{"compound": "BaCu6As2", "space_group": "P4/mmm", "system": "r2SCAN structure", "method": "r²SCAN", "ρ₀λ product along a (constant mean free path approximation) [×10⁻¹⁶ Ω m²]": 14.9, "c-axis ρ₀λ figure of merit in the constant-mean-free-path approximation [×10⁻¹⁶ Ω m²]": 24.7, "product of bulk resistivity and electron mean free path ρ0λ (constant λ, conductivity averaged over directions) [×10⁻¹⁶ Ω m²]": 17.2}
{"compound": "α-Al2O3", "space_group": "R-3c, No. 167", "system": "point defect F_O, defects of charge +1, no scattering by free electrons or holes, mean over crystal directions", "method": "r2SCAN + T-matrix and Boltzmann transport", "remark": "this method missed its lab check on dopants that give free carriers; the defect's scattering is probably a little low", "phononic thermal conductivity at 300 K with 1 × 10¹⁷ defects per cubic centimeter [W/m-K]": 39.5, "lattice thermal conductivity κL (300 K, 1e18 defects/cm³) [W/m-K]": 39.5, "phonon thermal conductivity at 300 K and a defect density of 1 × 10¹⁹ cm⁻³ [W/m-K]": 39.2, "κL at 300 K with 1 × 10²⁰ defects/cm³ [W/m-K]": 36.9, "lattice thermal conductivity at 300 K for a defect concentration of 1 × 10²¹ cm⁻³ [W/m-K]": 27.0}
{"compound": "isolated system of one neutral zinc atom and one neutral osmium atom", "system": "Φ = V/VC, with VC the bare-nucleus Coulomb repulsion, lowest electronic state found", "method": "scalar-relativistic r2SCAN", "remark": "not checked against measurements; lacks spin-orbit coupling, which matters here", "V(r)/[Z₁Z₂e²/(4πε₀r)] at a separation of 1 Å": 0.00499, "V(r)/[Z₁Z₂e²/(4πε₀r)] at a separation of 1.1 Å": 0.00342, "V(r)/[Z₁Z₂e²/(4πε₀r)] at a separation of 1.2 Å": 0.00235, "V(r)/[Z₁Z₂e²/(4πε₀r)] at a separation of 1.3 Å": 0.00163, "V(r)/[Z₁Z₂e²/(4πε₀r)] at a separation of 1.4 Å": 0.00113, "V(r)/[Z₁Z₂e²/(4πε₀r)] at a separation of 1.5 Å": 0.000765}
{"compound": "SiHF3(ads) → SiHF2(ads) + F(ads) on Si-terminated tetragonal MoSi2(112)", "method": "optB88-vdW//rev-vdW-DF2", "remark": "the same calculation in rev-vdW-DF2 missed its lab check", "forward barrier Ea,fwd, referenced to the adsorbed reactant [eV]": 0.84, "TS energy vs. gas-phase reactant [eV]": 0.55}
{"compound": "Zr4CuP", "space_group": "P4/mcc", "system": "r2SCAN structure", "method": "GGA-PBEsol", "ρ₀λ product along a (constant mean free path approximation) [×10⁻¹⁶ Ω m²]": 19.7, "c-axis ρ₀λ figure of merit in the constant-mean-free-path approximation [×10⁻¹⁶ Ω m²]": 12.3, "product of bulk resistivity and electron mean free path ρ0λ (constant λ, conductivity averaged over directions) [×10⁻¹⁶ Ω m²]": 16.4}
{"compound": "gas-phase oxidative addition Ir(EtCp) + NH3 → IrH(EtCp)(NH2)", "method": "transition-state theory with Eckart tunneling on PBE0-D3(BJ)//ωB97X-D3(BJ)", "remark": "the same calculation in ωB97M-V missed its lab check on rates; in ωB97M-V at 300 °C it's limited by collisions, so only an upper bound; needs a change of spin, so may be far slower; overstated, as the saddle lies below the reactants; may be far slower at low pressure; strong spin-orbit coupling is left out", "log10 of the high-pressure rate constant k∞ (cm³ molecule⁻¹ s⁻¹) on the triplet potential energy surface at T = 100 °C": -9.3, "log10 of the high-pressure rate constant k∞ (cm³ molecule⁻¹ s⁻¹) on the triplet potential energy surface at T = 200 °C": -9.2, "log10 of the high-pressure rate constant k∞ (cm³ molecule⁻¹ s⁻¹) on the triplet potential energy surface at T = 300 °C": -9.2, "log10 of the high-pressure rate constant k∞ (cm³ molecule⁻¹ s⁻¹) on the triplet potential energy surface at T = 400 °C": -9.2}
{"compound": "gaseous AsCl2(OtBu)", "system": "name: (tert-butoxy)dichloroarsine", "method": "ωB97M-V//ωB97X-D3(BJ)", "remark": "not checked against measurements", "vertical IE [eV]": 10.25, "adiabatic electron affinity EA_ad [eV]": 1.46, "anion VDE [eV]": 3.40}
{"compound": "3C-SiC", "space_group": "F-43m, No. 216", "system": "point defect La_Si, charge -1, defect conc. 1E20 cm-3, w/o free-carrier scattering", "method": "r2SCAN + T-matrix and Boltzmann transport", "remark": "this method missed its lab check on dopants that give free carriers; the defect's scattering is probably a little low; may not be converged in the phonon mesh", "κ_lat at 300 K with the defect modeled as a pure force-constant perturbation [W/m-K]": 223}
{"compound": "Ni(CO)4(ads) on NiSi(111) with Ni/Si termination", "method": "detailed balance with unit sticking on optB88-vdW//rev-vdW-DF2", "remark": "the same calculation in rev-vdW-DF2 missed its lab check on binding energies; some starts fell apart, so it may be short-lived", "log10 of the thermal desorption rate constant k_des in s⁻¹ at 200 °C": 7.3, "log10 of the thermal desorption rate constant k_des in s⁻¹ at 300 °C": 9.2, "log10 of the thermal desorption rate constant k_des in s⁻¹ at 400 °C": 10.6}
{"compound": "aqueous-phase scission of the tungsten–oxygen bond in WO2(OH)-OWO2OH (a molecular model for WO3) by H3PO4", "system": "3 additional explicit waters, etchant concentration 1 mol/L, via initial coordination of the entering group to the metal", "method": "r2SCAN-D4/SMD//B3LYP-D4", "remark": "this method missed its lab check; includes the metal's uptake of water; the metal may hold too few waters; forms with a further bridge, which can be much lower, were left out", "ΔG(separated reactants → reactant complex) at 25 °C [kJ mol⁻¹]": -36.4, "relative Gibbs energy of TS1 (W-O formation, 25 °C, separated reactants taken as zero) [kJ mol⁻¹]": -30.9, "G(first intermediate) − G(separated reactants) at 25 °C (intermediate with the bond intact and a new non-water group on the metal) [kJ mol⁻¹]": -41.3, "G(TS2) − ΣG(isolated reactants) for the W–O bond-forming step at 25 °C [kJ mol⁻¹]": -24.2, "G_rel of intermediate 2 after coordination of a new non-water ligand to the metal and before bond cleavage (25 °C, reference: separated reactants) [kJ mol⁻¹]": -33.0, "relative free energy of the product complex (PC) at 25 °C, with the sum of the isolated reactants set to zero [kJ mol⁻¹]": -6.9}
{"compound": "diamond cubic Si", "system": "point defect Cu_i, total magnetic moment 0 μB for q = +1 and 1 μB for q = 0", "method": "DD-r2SCAN", "remark": "such barriers missed their lab check, and real ones can be far lower", "Marcus barrier for electron capture in charge state +1 [eV]": 0.88}
{"compound": "amorphous HfO2 with 6.7 OH per nm²", "system": "butanal adsorbed, 1.19 nm² cell", "method": "optB88-vdW//r2SCAN+rVV10", "remark": "not checked against measurements; one patch of a glass that a learned potential made", "molecular adsorption energy (negative if bound) [eV]": -1.24}
{"compound": "hydroxylated monoclinic ZrO2(-111) facet bearing 4.5 bridging OH groups per square nanometer", "system": "reaction butanal → C4H8O* (in which its C bonds to the surface's O), at a gas pressure of 10 Pa, in a 1.33 nm² simulation cell", "method": "transition-state theory on ωB97M-V//r2SCAN+rVV10", "remark": "r2SCAN+rVV10 missed its lab check on sticking probabilities; a higher saddle may lie on the way; includes a rearrangement of the surface; no saddle was found", "log₁₀ of the forward reaction rate per surface site (s⁻¹) at 250 °C, back reaction ignored": 4.4}
{"compound": "gas-phase dissociative ionization e⁻ + TeEtCl → TeCl + C2H5⁺ + 2 e⁻", "method": "CCSD(T)//ωB97X-D3(BJ)", "remark": "not checked against measurements", "0 K thermochemical limit for the reaction [eV]": 10.28}
{"compound": "the gas-phase reaction InMe2Cl → InMe2 + Cl", "method": "a collision-limit estimate on ωB97M-V//PBE0-D3(BJ)", "remark": "not checked against measurements", "log₁₀ of the upper-bound high-pressure-limit rate coefficient in s⁻¹ at 200 °C": -30.0, "log₁₀ of the upper-bound high-pressure-limit rate coefficient in s⁻¹ at 300 °C": -21.8, "log₁₀ of the upper-bound high-pressure-limit rate coefficient in s⁻¹ at 400 °C": -16.0}
{"compound": "atomic silicon overlayer on the nickel (111) surface", "system": "periodic surface cell of 0.85 square nanometres", "method": "rev-vdW-DF2", "remark": "lies above a mixture of thinner and denser layers in rev-vdW-DF2", "φ (coverage 4.7 nm⁻²) [eV]": 5.06, "Δq_Bader per adsorbate (mean, negative for electron gain) at 4.7 nm⁻² [e]": 0.34, "φ (coverage 7.1 nm⁻²) [eV]": 5.03, "Δq_Bader per adsorbate (mean, negative for electron gain) at 7.1 nm⁻² [e]": 0.32, "φ (coverage 9.4 nm⁻²) [eV]": 4.91, "Δq_Bader per adsorbate (mean, negative for electron gain) at 9.4 nm⁻² [e]": 0.26}